Calculated properties

* MgTa3C (Pm-3m): DFT (LDA) bulk modulus 207 GPa
* InGa5Sb6 (R3), -1% biaxial strain in the (0001) plane: DFT-PBEsol volume 29.0 Å³ per atom
* CuAgCdSnS₂Te₂ (C2, no. 5): DFT-PBEsol shear modulus (Hill average) 16.88 GPa, Young's modulus (Hill average) 45.92 GPa, Poisson's ratio (Hill average) 0.360, longitudinal speed of sound in a polycrystal 3.681 km/s, transverse speed of sound in a polycrystal 1.722 km/s, elastic Debye temperature 194.0 K
* 1T-VSe₂, ε_biax = +1.6% in the (0001) plane: r2SCAN+D3(BJ) volume 20.5 Å³ per atom
* baddeleyite-type TiO₂, +3% shear, axes [100] and [010]: DFT (LDA) energy relative to the unstrained cell 4.009 meV/atom, shear stress 4.612 GPa
* Mo₆PtAg (Pm3̄, no. 200): WC density of states within about 0.2 eV of the Fermi level 0.822 states/eV per atom
* Ti₂NbC (C2/m, no. 12): DFT-HSE06 formation energy -0.51 eV per atom
* BaCaIn2AsP (C2/m): TASK hole mass (harmonic mean over directions) 0.640 m_e